DFT results

Compound & Space group & Case & observed & Method & Calculated VBM–CBM gap [eV] \\
\hline
PtZrGe (001) & Pnma, #62 & 15.3 Å thick film & - & HSE & 0.00 \\
wurtzite CdO & P63mc & (10-10) surface, 12.6 Å film & bulk CdO (Fm-3m): optical gap 2.1 eV (mostly optical data, may exceed electronic gap) & GGA-PBEsol & 0.24 \\
CrFrSe2 & R3m, #160 & - & - & rMGGAC & 1.42 \\
Ag4Sn2Se5 & R-3m & (10-11) surface, 3.6 Å film & - & BLYP & 0.00 \\
Sb4SiSe8 & F-43m & - & - & WC & 0.48 \\
Bi3CuGeSe7 & P63 & - & - & HSE12 & 2.12 \\
In4Ir6ScZr3 & Pm, #6 & - & - & r²SCAN & 0.00 \\
Pd4Te (001) & P-42_1c, #114 & 11.5 Å thick film & - & GGA-PBEsol & 0.00 \\
Ti4Rh5Al & P4/mmm & (110) surface, 8.2 Å film & - & HSE & 0.00 \\
Ga2Al2As3Sb & Cmm2 & - & - & M05-2X & 3.15 \\
CaCu2As2 & P-3m1 & - & - & HSE & 0.00 \\
Ga2CuAuO4 (11-20) & P-6m2, #187 & 7.5 Å thick film & - & HISS+SOC & 1.80 \\